CoCuF₅ [C2/c] / r2SCAN+U / mean atoms-in-molecules (AIM) charge on Cu 1.46 e / mean atoms-in-molecules (AIM) charge on Co 2.03 e / mean atoms-in-molecules (AIM) charge on F -0.70 e
TlSbO₃ [P3̄1c], 121Sb Mössbauer spectroscopy / r2SCAN+rVV10 / ⟨δ⟩ relative to InSb 7.75 mm/s